Ba₄PdAg₃ [Pmm2, orthorhombic] by DFT (r2SCAN) => closest Ag–Ag contact distance 2.94 Å, shortest Pd–Ag distance 2.95 Å, shortest Ba–Pd distance 3.33 Å, shortest Ba–Ag distance 3.37 Å